Simulation summary

Crystal, Symmetry, System, Theory, Remark, Result
Tl2S, "P63/mmc, hexagonal", -, r2SCAN+rVV10, -, average surface energy γ_avg of the Wulff particle 0.29 J/m²; relative area of the most exposed facet family in the Wulff construction 43 %; flatness of the Wulff polyhedron 2.3; elongation of the Wulff shape 1; Wulff shape sphericity Ψ 0.85; nanoparticle formation energy (size 5 nm) -0.325 eV per atom
Li2SiN2, "I-42d, tetragonal", V_N, the study of a defect in DD-RSH-CAM (with r2SCAN's lattice and size correction), -, DD-RSH-CAM donor ionisation energy E_CBM − ED of the anion vacancy 2.40 eV; defect acceptor ionization energy EA − EV from DD-RSH-CAM 4.86 eV; depth of the deepest CTL from the closest band edge (DD-RSH-CAM functional) 2.40 eV
Y7Ga16Sb, P6/mmm, (10-12) surface, DFT-r2SCAN, perhaps lowered by a distortion, surface formation energy 1.11 J/m²
La2RbTe3, "P63/mmc, hexagonal", -, r2SCAN+rVV10, -, ΔHf -1.76 eV per atom
ScCu2YTe2Se2, "P3m1, trigonal", V_Cu, "the study of a defect (r2SCAN, against HSE06's band edges)", -, defect formation energy at mid-gap under the most favorable growth conditions -0.51 eV
Mo2TaBiO11(0001) surface, "R3, rhombohedral", -, r2SCAN+rVV10, -, surface formation energy 0.20 J/m²
ZrBaO2Te, "P4mm, tetragonal", -, DFT-r2SCAN, -, ΔHf -2.76 eV per atom
VO5As, "P4/n, tetragonal", neutral v_O, DFT-r2SCAN, -, change in net magnetic moment per vacancy 0.00 μ_B
ZnInO5P, "C2/c, monoclinic", -, r2SCAN+rVV10, -, ρ_calc 5.08 g cm⁻³; formation energy ΔEcp relative to the most competing phases 33 meV/atom; energy of cohesion 4.88 eV per atom
Zr7Sr16SbO32, "P-1, triclinic", -, r2SCAN0, -, largest local moment 0.17 μ_B; μ_0M_s 0.01 T
Zr7N8, "Cmcm, orthorhombic", -, DFT-r2SCAN, -, magnetic moment per atom 0.00 μ_B/atom
SnBeCuNaS4(110) surface, "I-4, tetragonal", -, DFT-r2SCAN, -, surface formation energy 0.42 J/m²